A 2D slab of NbTeSe was studied in PBE (remark: doubtful), where its workfunction equals 5.12 eV.